Computed values

orthorhombic Pd2In3Bi (Fmm2, No. 42) by WC (remark: doubtful: it includes the strain energy of another functional's geometry) → heat of formation -0.37 eV per atom
triclinic C6Al2Cl10N2S4 (P-1, No. 2) by r2SCAN+D3(BJ) → heat of formation -0.65 eV per atom
triclinic Fe3Co6Ni2Pd4 (P1, No. 1) by r²SCAN (remark: doubtful: it includes the strain energy of another functional's geometry) → heat of formation 0.07 eV per atom
ZrAuAl (Pnma) by GGA-PBEsol → heat of formation -0.67 eV per atom